Computed values

crystal; symmetry; system; method; result; experimental value
Li2TlPO4; #121; -1% axial strain in the [100] direction; HSE06; min. optical phonon freq. at Γ (imag. as negative) 27.60 cm^-1; -
ZnPbSn2P3Sb; #1; ε_biax = -0.5% in the (100) plane; PBEsol; min. optical phonon freq. at Γ (imag. as negative) 49.61 cm^-1; -
B19 TiPt; -; -; PBEsol; min. optical phonon freq. at Γ (imag. as negative) 72.01 cm^-1; -
CsNO2; #44; -; Hartree-Fock; min. optical phonon freq. at Γ (imag. as negative) 68.33 cm^-1; -
TiSn3S4Se4; #156; -; rVV10; min. optical phonon freq. at Γ (imag. as negative) 39.96 cm^-1; -
WP2; #12; uniaxial ε_[100] = +3%, ε_⊥ = 0; PET-MAD-S 1.6 (machine-learned potential); min. optical phonon freq. at Γ (imag. as negative) 129.1 cm^-1; -
Ti4Ta4SiGe3; Amm2; -1.2% biaxial strain in the (100) plane; MACE-MPA-0 (machine-learned potential); min. optical phonon freq. at Γ (imag. as negative) -50.31 cm^-1; -
Ga3Al2PAs4; #160; -2.4% axial strain in the [11-20] direction; GFN1-xTB (tight binding); min. optical phonon freq. at Γ (imag. as negative) 36.20 cm^-1; -
wurtzite MgSe; #186; ε_biax = +1% in the (0001) plane; PBEsol+D3(BJ); "min. optical phonon freq. at Γ (imag. as negative) 53.14 cm^-1; mean electronic dielectric constant ε_∞ 4.736; mean long-wavelength refractive index 2.176; birefringence (n_e − n_o) 0.038"; "unstrained MgSe (phase not stated): refractive index 2.42 (at 589 nm); unstrained MgSe (rock salt, Fm-3m): electronic permittivity 5.9"
BaInAlGe2; #156; -; PBEsol; min. optical phonon freq. at Γ (imag. as negative) 51.79 cm^-1; -
L21 TaCo2Al; -; ε_biax = -1.5% in the (001) plane; EAM (force field); min. optical phonon freq. at Γ (imag. as negative) 177.5 cm^-1; -
Be2CdZnSe4; #38; -; PET-MAD-S 1.6 (machine-learned potential); min. optical phonon freq. at Γ (imag. as negative) 51.53 cm^-1; -